First-principles data

Within DFT-r2SCAN, cesium neptunium fluoride (Cs₅Np₂F₁₂) (C2/m) is found to have a saturation magnetic polarisation Js of 0.20 T and a degree of spin polarisation at the Fermi energy of 100 %. RuCs₂I₂F₄ (C2/m) was studied in r²SCAN+rVV10, where its saturation magnetic polarisation Js equals 0.094 T. Within DFT-r2SCAN, the Eu-Zn compound EuZn₁₃ (Fm3̄c) is found to have a saturation magnetic polarisation Js of 0.38 T and a degree of spin polarisation at the Fermi energy of 20 %. lithium scandium uranium oxide (Li₄ScUO₆) (C2) was studied in r²SCAN+U, where its saturation magnetic polarisation Js equals 0.091 T.